Simulation summary

compound  system  theory  remark  common logarithm of the net per-site reaction rate in s⁻¹ at 150 °C, competition from other reactions ignored  common logarithm of the net per-site reaction rate in s⁻¹ at 250 °C, competition from other reactions ignored  common logarithm of the net per-site reaction rate in s⁻¹ at 350 °C, competition from other reactions ignored  common logarithm of the net per-site reaction rate in s⁻¹ at 450 °C, competition from other reactions ignored
amorphous HfO$_2$ with 6.7 OH/nm²  reaction SiMe2(nOct)(NMe2) → SiMe2(nOct)* + NMe2* (SiMe2(nOct)(NMe2) = (dimethylamino)dimethyl(octyl)silane), 2.39 nm² cell, gas at 10 Pa  transition-state theory on r²SCAN+rVV10  this method missed its lab check on sticking probabilities; includes a rearrangement of the surface; one patch of a glass that a learned potential made; other bonds change too; the product can fall back, so it assumes a further step that takes 1 s; with estimated vibrations  -12.2  -10.6  -11.6  -12.6